Calculated properties

Compound, Symmetry, System, Method, Remark, Result
iron cobalt silicide FeCoSi, "P6̄2m, #189", "Rh replacing Co, 1 out of 9", r2SCAN, -, lattice constant a 5.969 Å; lattice constant c 3.387 Å; mean distance from the doped site to its 4 nearest neighbours 2.325 Å; change in volume per atom 1.834 %
CsCl-type iron monoaluminide, -, "Sb replacing Al, 1 out of 16", PBEsol, -, lattice constant a 2.858 Å; mean distance from the doped site to its 8 nearest neighbours 2.503 Å; change in volume per atom 1.385 %
YScAg4, P4/mmm, -, r2SCAN, -, lattice constant a 3.617 Å; lattice constant c 9.121 Å
FeCo₄Pt₅ intermetallic, "Pmmm, #47", -, r2SCAN, -, lattice constant a 2.692 Å; lattice constant b 3.719 Å; lattice constant c 13.46 Å; density 15.61 g/cm³; mean distance to the nearest neighbour 2.650 Å; shortest distance between two atoms 2.629 Å
trivanadium tetrasulfide (V₃S₄), "P6₃/m, #176", "Br replacing S (4-fold site), 1 out of 16", r2SCAN, -, lattice constant a 9.181 Å; lattice constant c 3.233 Å; mean distance from the doped site to its 4 nearest neighbours 2.601 Å; change in volume per atom 1.292 %
MnFe2Al, Fm-3m, "Au substituting for Al, 1 in 8", r2SCAN, not the ground state, lattice constant a 5.876 Å; mean distance from the doped site to its 8 nearest neighbours 2.580 Å; change in volume per atom 1.785 %
strontium cadmium germanide SrCd₂Ge₂, "I4/mmm, #139", "Ga replacing Ge, 1 out of 10", r2SCAN, -, lattice constant a 4.555 Å; lattice constant c 11.48 Å; mean distance from the doped site to its 5 nearest neighbours 2.687 Å; change in volume per atom -0.436 %
WMo3Se5Te3, P1, "As substituting for Te (next to 2 Mo and 1 W), 1 in 6", r2SCAN+D3(BJ), -, lattice constant a 3.376 Å; lattice constant b 5.834 Å; lattice constant c 13.82 Å; mean distance from the doped site to its 3 nearest neighbours 2.543 Å; change in volume per atom -1.364 %
Fe2STe, P4mm, -, r2SCAN+D3(BJ), -, lattice constant a 3.680 Å; lattice constant c 5.493 Å; density 6.057 g/cm³; mean distance to the nearest neighbour 2.211 Å; mean distance from Te to its 4 nearest neighbours 2.460 Å
ordered In₀.₅Al₀.₅P, "Aem2, #39", "Cd replacing In (site 1 of 2), 1 out of 8", r2SCAN, -, lattice constant a 8.039 Å; lattice constant b 7.980 Å; lattice constant c 11.43 Å; mean distance from the doped site to its 4 nearest neighbours 2.551 Å; change in volume per atom -0.141 %
TiPt12In3, P4/mmm, -, r2SCAN, -, lattice constant a 3.995 Å; lattice constant c 15.97 Å
Zn7S3Te4, Imm2, -, r2SCAN, -, lattice constant a 4.112 Å; lattice constant b 28.96 Å; lattice constant c 5.741 Å; density 5.169 g/cm³; mean distance to the nearest neighbour 2.456 Å; mean distance from Te to its 4 nearest neighbours 2.609 Å
iridium rhodium silicide Ir₃RhSi₄, "Pm, #6", -, r2SCAN, -, lattice constant a 5.549 Å; lattice constant b 3.200 Å; lattice constant c 6.305 Å
indium gallium arsenide In₅Ga₂As₇, "R3m, #160", -, r2SCAN, -, lattice constant a 4.235 Å; lattice constant c 72.67 Å
rubidium zinc telluride Rb₂ZnTe₂, "Ibam, #72", "As replacing Te, 1 out of 12", HSE06, -, lattice constant a 7.587 Å; lattice constant b 14.64 Å; lattice constant c 7.060 Å; mean distance from the doped site to its 2 nearest neighbours 2.510 Å; change in volume per atom -0.811 %
La₆Sn₂Te₃S, "P1̄, #2", -, r2SCAN, -, lattice constant a 4.562 Å; lattice constant b 9.140 Å; lattice constant c 10.23 Å